HSE06 run on monoclinic Ga₂O₃, N_O–Ge_Ga complex, charge +1, spin 1/2, on the Ga site with 4 O at a mean 1.84 Å and the O site with 3 Ga at a mean 1.87 Å, about C1 symmetry, nucleus: O with 3 Ga at 1.85 to 1.95 Å, 2.66 Å from the atom with the most spin finished: smallest-magnitude principal value of the ¹⁷O hyperfine tensor = -10.9 MHz, ¹⁷O HFC principal value A_ii (second largest in magnitude) = -10.9 MHz, oxygen-17 hyperfine interaction tensor eigenvalue farthest from zero = -44.3 MHz, core-polarization contribution to the ¹⁷O isotropic hyperfine coupling constant = 9.18 MHz
r²SCAN run on As dangling bond (backed by one As, one Ga and one In) with added NH₂ near the interface of Al₂O₃ on As-terminated In₀.₅Ga₀.₅As(001), interface 1 (Al₂O₃ on the upper As-terminated In₀.₅Ga₀.₅As(001) face), 0.9 Å into the In₀.₅Ga₀.₅As (remark: one site in one model; the carrier is trapped on other atoms nearby; the site was built around H, so may be tight; a lower structure may be missing; the passivant also bonds to other atoms; its depth differs with its charge; not checked against measurements) finished: binding energy of NH₂ at the defect relative to a free NH₂ radical (positive if bound), same charge 0 before and after = 2.90 eV
HSE06 run on 4H-SiC, Be_Si–B_Si complex, 4H, charge state 0, S = 1/2, hh configuration on the Si sublattice, approx. C1 symmetry (remark: the cell is far too small for this state) finished: sum of B atomic spin populations = 0.00 electrons, sum of Be atomic spin populations = 0.02 electrons, sum of C atomic spin populations = 0.96 electrons, sum of Si atomic spin populations = 0.02 electrons
PBEsol ΔSCF on r²SCAN+rVV10 geometries run on (0001) face of low quartz (α-SiO₂), terminated by geminal silanols at 9.7 per nm², surface O atom (bonded to H and Si, and to Ti of the adsorbate; donating an H bond to O; 0.1 Å above the adsorbate-free surface's top heavy atom; one of 2 alike) beside intact adsorbed TiF4, surface coverage 0.70 nm⁻² (remark: its lab check passed, but had no case like this) finished: O 1s binding energy (referenced to the vacuum level of the adsorbate-free surface, calibrated to one measured line) = 538.69 eV, O 1s CLS relative to the substrate component = 0.71 eV
HSE06 at r²SCAN's lattice run on GaN, Na_Ga defect, Cs configuration, almost trigonal C3v, q = -1 finished: mean Na–N distance (defect Na to 4 N neighbours) = 2.207 angstrom
LAK on r²SCAN geometries run on amorphous oxide with a metal composition of In:Ga:Zn = 1:3:2, Ga atom (bonded to 5 O at 1.87 to 2.01 Å), melt-quench model no. 6, without defects (remark: such values missed their lab check; a learned potential made the glass) finished: nuclear quadrupole coupling constant C_Q of ⁷¹Ga = 9.2 MHz
r²SCAN run on h-BN (P63/mmc), Al on B's site next to Si on B's site, at the measured lattice, charge +1, atom: Si with 4 N at 1.63 to 1.98 Å, part of the defect finished: QTAIM atomic charge of Si in the ground state = 3.05 e
HSE06 on r²SCAN geometries run on non-crystalline Ga-Zn oxide of metal composition Ga:Zn = 1:5, O atom (bonded to 1 Ga and 2 Zn; 2.95 Å from the defect) at an O vacancy holding one H (charge +1; as H on metal; the missing O was bonded to 1 Ga and 2 Zn; nearest metals Zn at 1.7 Å, Zn at 1.8 Å, Ga at 2.9 Å, Zn at 3.0 Å and Zn at 3.5 Å) (remark: such values missed their lab check; a learned potential made the glass) finished: ¹⁷O C_Q = 4.69 MHz
LC-ωPBE-D3(BJ)/SMD//B3LYP-D4 run on the aqueous cleavage of the Si-N bond of Si(NH2)3-NH2 (a cluster model of silicon nitride) by F⁻, 4 further explicit waters, etchant at 1 mol/L, associative path (remark: this method missed its lab check) finished: reactant-complex free energy at 25 °C, referenced to the free reactants = 22.0 kJ/mol, ΔG‡(TS1) vs. separated reactants (Si–F formation, 25 °C) = 57.7 kJ/mol, G_rel of the 1st intermediate (adduct, T = 25 °C, referenced to separated reactants) = 46.2 kJ/mol, G(TS2) − G(separated reactants) for H transfer at 25 °C = 46.4 kJ/mol, Gibbs free energy change from the separated reactants to the second intermediate, an adduct, at 25 °C = 29.4 kJ/mol, free energy of adduct intermediate IM3 with respect to the isolated reactants at 25 °C = 30.0 kJ/mol
r²SCAN run on GaAs (F-43m), Si on As's site at the Ga core of the perfect 60° dislocation, Burgers vector 1/2⟨110⟩, line along ⟨110⟩, glide plane (111), core structure: glide set, with a 5/7 ring and a single period, one defect per 16.0 Å of line finished: nearest-neighbour distance of Si in the bulk, charge state -1 = 2.37 angstrom, Löwdin partial charge of Si in the bulk for the -1 charge state = -0.07 e
r²SCAN on HSE06 geometries run on zinc-blende GaP (F-43m), Hf on Ga's site, charge -1, spin 1, about C3v symmetry, nucleus: P with 3 Ga at 2.34 Å and 1 Hf at 2.49 Å, 2.49 Å from the atom with the most spin (remark: the isotropic part lacks core polarization) finished: isotropic hfcc a(³¹P) = -34.5 MHz, ³¹P dipolar HFC A_dip (A∥ = A_iso + 2A_dip) = -0.63 MHz
r²SCAN + one-dimensional multiphonon theory with HSE06 coupling run on m-ZrO₂, Sb_Zr defect, spin magnetic moments of 1 and 0 μB in charge states 0 and -1, respectively (remark: one charge is never the lowest (negative U); the host also self-traps holes; other routes probably dominate; such values missed their lab check badly, and real capture can be far faster) finished: direct nonradiative multiphonon hole capture cross section at T = 300 K, initial charge state -1 = 5.8e-19 cm²
HSE06 run on Si on Hf's site near the interface of monoclinic HfO2(001) on amorphous SiO2, 0.4 Å into the monoclinic HfO2 from interface 2, at a site bonded to 7 O, Fermi level at the VBM of monoclinic HfO2, against Si and hcp Hf (remark: one site in one model; a hybrid's energy for a metal is a doubtful reference; not checked against measurements) finished: formation energy of the +2 charge state = 0.23 eV, formation energy of the 0 charge state = 2.80 eV
r²SCAN+rVV10 on rescaled rev-vdW-DF2 geometries run on subsurface F interstitial in Ni-terminated δ-Ni₂Si(100), cell axes with b < a < c, 1.9 F/nm², most stable site 2.15–4.3 Å below the surface (remark: the same calculation in rev-vdW-DF2 missed its lab check on pure metals; metastable, as a structure with a displaced host atom lies lower) finished: relative energy (on-surface fluorine taken as zero) = 4.49 eV
harmonic transition-state theory on optB88-vdW//rev-vdW-DF2 run on reaction Ru(PhEt)(chd)* → Ru(cyclo[CH2CHCHCHCHCH])(PhEt)* + H* on Ru(10-15) precovered with 5.9 NH per nm², 1.69 nm² cell, PhEt: ethylbenzene, chd: 1,3-cyclohexadiene (remark: the same calculation in rev-vdW-DF2 missed its lab check on clean surfaces' barriers; the barrier may be far too high, as the path may not begin at the reactant's lowest pose; the layer rearranges into a higher form than its reference, and a lower one may exist; the search may have missed a lower arrangement of the layer; the barrier may be too low, as DFT didn't follow the whole path; may be too fast, as any rise to the separated fragments isn't counted) finished: log10(s_r) at 300 °C, with s_r the reactive sticking coefficient without blocking by the layer = 0.0
HSE06 run on MgAl₂O₄ spinel (Fd-3m), Ruᵢ defect finished: nearest-neighbour distance d_NN of Ru (neighbour: O), charge +5 = 1.88 angstrom, nearest-neighbour distance d_NN of Ru (neighbour: O), charge +3 = 1.99 angstrom, nearest-neighbour distance d_NN of Ru (neighbour: O), charge +2 = 2.05 angstrom, nearest-neighbour distance d_NN of Ru (neighbour: O), charge +1 = 2.06 angstrom, nearest-neighbour distance d_NN of Ru (neighbour: O), charge 0 = 2.04 angstrom, nearest-neighbour distance d_NN of Ru (neighbour: O), charge -1 = 2.06 angstrom
RPBE run on Mn_2 adsorbed on pristine β-Mo₂N(001), most stable configuration found, no reaction with the surface (remark: the same calculation in r2SCAN+rVV10 missed its lab check) finished: binding energy per atom relative to isolated adatoms (positive = bound) = 0.09 eV, E_detach (one atom to an isolated adatom) = 0.18 eV, cohesive energy per atom of the adsorbed cluster, including its bonding to the surface, vs. free atoms (positive = bound) = 2.36 eV
DD-PBE0 on r²SCAN+rVV10 geometries run on (001)-stacked superlattice of perovskite-structured SrTiO₃ and LaScO₃, layers alternately 1 and 1 cation planes thick, stress-free, Pc space group (remark: not checked against measurements) finished: theoretical band gap = 3.96 eV
ωB97M-V/SMD//B3LYP-D4 run on aqueous etching of the B–O linkage of the cluster B(OH)F-OSi(OH)₃, modelling borosilicate glass, by HF₂⁻ and NH₄⁺, 3 additional explicit water molecules, 1 M preassociated etchant, associative pathway (remark: this method missed its lab check; rough, as its top isn't a saddle) finished: electronic part (gas phase) of the Gibbs activation barrier at 25 °C = 67.4 kJ/mol, implicit solvation contribution to the free energy barrier at 25 °C = -11.5 kJ/mol, zero-point correction to the Gibbs free energy barrier at 25 °C = -4.4 kJ/mol, thermal enthalpy term in the activation free energy at 25 °C = 0.7 kJ/mol, activation entropy term −TΔS‡ at 25 °C = -2.7 kJ/mol
RPBE on r²SCAN+rVV10 geometries run on ferroelectric o-phase (Pca21) Hf₀.₅Zr₀.₅O₂ (001) layer between two grounded Mo (110) contacts, 8 cation planes thick, ordered alloy, bcc Mo strained to fit the film, single domain, polarization counted from cubic fluorite, with Ge in place of all the outermost cations at its top interface (remark: not checked against measurements; an interface reacted) finished: Δ[(φ_n,top + φ_n,bottom)/2] between polarization states (up − down) = -0.74 eV, E_up − E_down per unit area = -0.18 J/m2
r²SCAN run on non-crystalline In-Ga oxide of metal composition In:Ga = 1:2, Ga atom (bonded to 4 O; 2.60 Å from the defect) at an O vacancy (charge +2; the missing O was bonded to 1 In and 2 Ga; nearest metals Ga at 1.8 Å, In at 2.1 Å, Ga at 2.6 Å, Ga at 3.2 Å and In at 3.3 Å) (remark: such values missed their lab check; a learned potential made the glass; includes a lasting rearrangement of the glass) finished: nuclear quadrupole coupling constant C_Q of ⁷¹Ga = 32.9 MHz, EFG tensor asymmetry = 0.43
r²SCAN run on cubic diamond (C), Hᵢ–Mg_C complex, most favourable atomic arrangement for each defect charge finished: relaxation volume ΔV_rel of the 0 charge state = 13.0 Å³, min. slope of formation energy vs. (001) biaxial tensile strain across orientational variants of the defect, charge 0 = -681 meV/%, biaxial strain coefficient of the defect formation energy ((001) plane, tensile positive), highest value over all orientations, charge state 0 = -596 meV/%, rate of change of the formation energy with uniaxial-stress tensile strain along [110], q = 0, lowest value over orientations = -381 meV/%, strain derivative of the defect formation energy for uniaxial stress along [110] (tensile strain positive), charge state 0, maximum over defect orientations = -237 meV/%
LAK on r²SCAN geometries run on amorphous oxide with a metal composition of In:Ga:Zn = 1:1:4, O atom (bonded to 3 Zn; 3.73 Å from the defect) at an O vacancy with one H 2.9 Å away (charge -1; as H on metal; the missing O was bonded to 4 Zn; the metals nearest to the vacant site are Zn at 1.1 Å, Zn at 1.6 Å, Zn at 2.2 Å, Zn at 3.2 Å and Zn at 3.3 Å) (remark: such values missed their lab check; a learned potential made the glass; metals trap two of the electrons, and in HSE06 such forms are almost never as stable as charge +1; includes a lasting rearrangement of the glass) finished: ¹⁷O C_Q = 3.94 MHz
RPBE + transition-state theory with a kT/h prefactor run on a regular Si-O bond near the interface of SiO2 on Si0.75Ge0.25(001) strained to Si, 0.8 Å into the amorphous SiO2 from interface 1, total charge 0, reaction: Si-O + HF → Si-F + H-O (remark: one path at one site in one model; not checked against measurements) finished: log10 k_f (k_f in s⁻¹, ZPE-corrected) at 125 °C = -7.0, log10 k_f (k_f in s⁻¹, ZPE-corrected) at 400 °C = 1.3, log10(k_rev/s⁻¹) with zero-point energy correction at 125 °C = 10.2, log10(k_rev/s⁻¹) with zero-point energy correction at 400 °C = 11.5
r²SCAN run on Ti₂AlC (P6₃/mmc), (10-10)-oriented surface, MAX-phase structure, 15.9 Å slab, relaxed in the 1×1 cell, a corrugated cut whose sides interlock by 0.88 Å, with Al outermost on both sides, for the outermost Al atom (remark: r2SCAN probably overstates the clean faces' magnetism) finished: outward relaxation relative to the bulk-terminated position = -0.42 angstrom, lateral displacement relative to the bulk-terminated position = 0.00 angstrom, Bader charge = -0.70 e, minimum Al-Ti distance = 2.81 angstrom
ωB97X-D3(BJ) run on gaseous Pt(OH)(dmap)⁺, doublet, cation of: (1-dimethylamino-2-propoxo)(hydroxo)platinum finished: shortest centre–ligand Pt–O bond distance = 1.873 angstrom, largest Pt–O separation between centre and ligand = 1.902 angstrom, Pt–N distance = 1.991 angstrom, narrowest N–Pt–O angle = 87 degrees, widest N–Pt–O angle = 93 degrees, angle between two Pt–O bonds = 178 degrees
LAK on r²SCAN geometries run on non-crystalline In-Zn oxide of metal composition In:Zn = 1:5, O atom (bonded to 2 In and 2 Zn at 2.03 to 2.31 Å), melt-quench model no. 6, without defects (remark: such values missed their lab check; a learned potential made the glass) finished: ¹⁷O C_Q = -2.42 MHz
r²SCAN run on Ca-substituted ZnO in the layered hexagonal phase, kept flat, with Ca at 8.33% cation-site occupancy, on a wurtzite-phase (0001) template at +2% epitaxial strain, single quasirandom Zn₄₄Ca₄O₄₈ supercell (remark: not checked against measurements) finished: lattice parameter a = 3.347 angstrom, c lattice parameter = 4.733 angstrom
ωB97M-V//r²SCAN+rVV10 run on LaF₃ (0001) surface, ligand transfer F* + Al(NMe2)3 → NMe2* + AlF(NMe2)2, which hands NMe2 to a top La atom (originally bonded to 9 F), 1.33 nm² surface cell (remark: r2SCAN+rVV10 missed its lab check on barriers; a lower path may exist; no saddle was found; the barrier may be largely the molecule's release from another site) finished: activation energy E_a, referenced to the adsorbed state = 2.88 eV, overall activation energy with desorption included, taken as the largest climb from any state to a later one = 2.88 eV
LC-ωPBE-D3(BJ)/SMD//B3LYP-D4 run on aqueous-phase Nb–O bond scission by HF + H₃O⁺ in the Nb₂O₅ model cluster NbO(OH)₂-ONbO(OH)₂, with 3 extra waters treated explicitly, 1 mol L⁻¹ preassembled etchant, metal first coordinates the incoming group (remark: this method missed its lab check; the metal has fewer neighbors than in many solids, so may react far more easily than its film; the metal may hold too few waters; ωB97M-V's barriers on metals are below measured ones; forms with a further bridge, which can be much lower, were left out) finished: activation free energy at 25 °C (largest rise from the reactants or any earlier minimum) = 35.4 kJ/mol, per-bond log10 TST rate (rate in s⁻¹) for 1 M preassociated etchant at T = 25 °C = 6.6
rev-vdW-DF2 run on Al(CH3CH(CH2)CH3)2(Me-amd) adsorbed on Al/Cu-terminated η2-CuAl(001) (axes b < c < a), Me-amd: N,N'-dimethylacetamidinate (remark: this method missed its lab check on binding energies; some starts fell apart, so it may be short-lived) finished: adsorption free energy in the harmonic approximation at 200 °C and 10 Pa = -0.25 eV, adsorption free energy in the harmonic approximation at 300 °C and 10 Pa = 0.12 eV, adsorption free energy in the harmonic approximation at 400 °C and 10 Pa = 0.49 eV
TASK on r²SCAN+rVV10 geometries run on shorted thin-film capacitor of wurtzite-structured Al₀.₈₆B₀.₁₄N(0001) with N-terminated TaN(111) as top and bottom electrodes, rock-salt TaN contacts strained to fit a film 8 cation layers thick, ordered alloy with the less common cation in zigzag chains, single polarization domain (remark: the same calculation in r2SCAN+rVV10 missed its lab check; an electrode reconstructed; an interface reacted; includes any change in the interface's bonding) finished: electron barrier with polarization pointing away from the electrode minus that with it pointing toward the electrode = -0.91 eV